Calculated properties

Crystal  Space group  System  Theory  Remark  Result
Cs2Pt2NiSe4(110)  Fmmm  film 5.7 angstroms in thickness  HSE  -  calculated smallest direct gap 0.603 eV
Sc4GaGeC2  P-6m2  -  r²SCAN  -  unit-cell parameter a 3.308 Å; length of lattice vector c 14.32 Å; ρ 4.236 g cm⁻³; ⟨dNN⟩ 2.461 Å; minimum distance between any two atoms 2.270 Å
Cd4ZnSSe4  R3m  neutral S-on-Se antisite (site 1 of 4), 30-atom cell, from the pure elements  r²SCAN  -  formation energy -0.15 eV
Pb6Se5Te  C2/m  -  DFT-LDA  doubtful  reciprocal of the direction-averaged inverse hole effective mass 0.121 m_e
vanadium(V) oxide (V2O5)  P-1  Lu_V center (5-fold site), 1/8 substitution  rVV10  -  largest local magnetic moment (spin contribution) 0.917 Bohr magnetons
YNi4GaAl2  R-3m  -  GGA-PBEsol  -  lowest Γ-point phonon frequency excluding acoustic modes (imaginary reported as negative) 105.2 cm⁻¹
TaPdNiTe3  P21/m  -  LDA (VWN)  -  DOS near EF (about ±0.4 eV) 0.478 states/eV per atom
Pt  -  (111) film, about 9 Å thick, with Pd for the outermost Pt  HSE  -  calculated band gap Eg 0.00 eV
Ti2Mo5  R-3m  -  PET-MAD-S 1.6 (machine-learned potential)  -  G_VRH 72.82 GPa; Hill-averaged Young's modulus 191.7 GPa; elastic constant C11 263.7 GPa; elastic constant C12 121.5 GPa; elastic constant C13 133.9 GPa; elastic constant C33 260.8 GPa
CsCaAt3  P63/mmc  K_Cs center, 1/6 substitution  r²SCAN  doubtful: a reported test of magnetic order or of stability may not show what is said of it  average distance from the impurity site to the 12 nearest atoms 4.438 Å
Ta2RuCoSi2  R-3m  neutral Ru_i center, supercell size: 24 atoms  r²SCAN  -  maximum change in position of a host atom 0.379 Å
In2GaP2Sb(100)  I-4m2  film 4.2 angstroms in thickness  HISS  -  calculated smallest direct gap 1.436 eV
strontium nitride hydride (Sr2NH)  R-3m  neutral V_Sr center, pure-element reservoirs, 28-atom supercell  r²SCAN  -  formation energy 4.12 eV
h-boron nitride  -  free-standing 2D crystal, 2L  r2SCAN+rVV10  -  cleaving energy 0.40 J/m^2
MnNi3(100)  I4/mmm  film 3.5 angstroms in thickness  vdW-DF2  not the ground state  total magnetic moment per atom 1.46 μ_B/atom
Zr3Ni4Bi2Sb2  Fmm2  Nb_Zr center (site 2 of 2), 1/9 substitution  r²SCAN  -  calculated largest spacing between adjacent energy levels near the Fermi level 0.607 eV; calculated energy of the lowest unoccupied state relative to the highest occupied state 0.000 eV
Hf2NbVN4  Cm  (010) surface, 7.8 Å film  r2SCAN+D3(BJ)  -  DOS near EF (about ±0.2 eV) 0.395 states/eV per atom
PbTi2O5(100)  Pmmn  film 3.7 angstroms in thickness  HSE  -  ⟨dNN⟩ 1.825 Å; z_max − z_min of the slab's atomic positions 3.201 Å; minimum distance between any two atoms 1.721 Å
Ti2C  I41/amd  Mg substituting for Ti, 1 in 16  HSE  -  substitution energy 2.26 eV
GdRu2B2(010)  Fddd  film 4.4 angstroms in thickness  HSEsol  -  calculated band gap Eg 0.00 eV
Sc2InN3(001)  Pmmn  film 9.6 angstroms in thickness  r2SCAN+D3(BJ)+SOC  -  E_vac − E_VBM 4.54 eV
Hf2VZn  P4/mmm  neutral vanadium-on-zinc antisite defect, supercell size: 32 atoms  r²SCAN  -  average displacement of first-nearest-neighbor atoms away from the defect site -0.013 Å; maximum change in position of a host atom 0.046 Å
ThCl4  I41/a  (100) surface, 12.9 Å film  PET-OMat-S (machine-learned potential)  -  surface energy 0.07 J/m^2
Na4GaI5(100)  C2/m  film 13.1 angstroms in thickness  GGA-PBEsol  -  E_vac − E_VBM 4.77 eV
In6N5As  Cm  neutral As-on-N antisite (site 2 of 3), 36-atom cell, from the pure elements  HSE  doubtful: it includes the strain energy of another functional's geometry  formation energy 0.62 eV
Zr2TiS6  -  neutral V_S center (next to 1 Ti and 2 Zr) in a sheet, supercell size: 27 atoms  GGA-PBEsol  doubtful  workfunction 5.30 eV
Rh2ZnIn5  P42/m  -  r2SCAN+D3(BJ)-ATM+SOC  -  DOS near EF (about ±0.4 eV) 0.312 states/eV per atom
Ag3VSe4  P-43m  neutral Ag_i center, supercell size: 32 atoms  HSE  doubtful  calculated largest spacing between adjacent energy levels near the Fermi level 0.566 eV
CaPb2SnTe2S2  P2/m  -  mBEEF  doubtful: the gap is so narrow that the bands may be inverted  reciprocal of the direction-averaged inverse hole effective mass 0.051 m_e
Mg3Hf2ZrNi3  Amm2  -  MVS  -  DOS near EF (about ±0.4 eV) 0.750 states/eV per atom
LaSnO  P4/nmm  -  HISS  -  calculated band gap Eg 0.00 eV
MgBeGe2P4  C2  -  HSE  -  ρ 3.205 g cm⁻³; ⟨dNN⟩ 2.275 Å; average nearest-neighbor distance around Mg (CN = 4) 2.470 Å; average nearest-neighbor distance around Be (CN = 4) 2.212 Å